Formula; Space group; System; Method; Result
L12 Pt3Al; -; -3.6% biaxial strain in the (001) plane; HSE06; calculated E_g 0.00 eV
K2SnF6; P-31m; -; PBEsol; V/N 17.8 Å³ per atom